## bare Ru(0001) versus amorphous HfO2 with 6.7 OH per nm², initial uptake of trichloro(cyclopentadienyl)hafnium after the inhibitor bis(dimethylamino)dimethylsilane (100 Pa; a full layer wherever it stays), precursor at 10 Pa
transition-state theory on r²SCAN+rVV10 (no better than guessing on published processes) results
remark: this method missed its lab check on sticking probabilities; first steps on ideal surfaces, not a film's selectivity; one patch of a glass that a learned potential made; this approach missed its lab check on selectivity; uptake on HfO2 is rough; uptake on Ru(0001) may be too high
log10 of the uptake rate on Ru(0001) over that on HfO2 (150 °C): 2.2
log10 of the uptake rate on Ru(0001) over that on HfO2 (250 °C): 1.3
log10 of the uptake rate on Ru(0001) over that on HfO2 (350 °C): 0.7

## NiAs-type platinum monobismuthide
RPBE results
remark: not checked against measurements
product ρλ of resistivity and mean free path (constant mean free path, along a): 9.17 ×10⁻¹⁶ Ω m²
product ρλ of resistivity and mean free path (constant mean free path, along c): 12.9 ×10⁻¹⁶ Ω m²
product ρλ of resistivity and mean free path (constant mean free path, averaged over directions): 10.2 ×10⁻¹⁶ Ω m²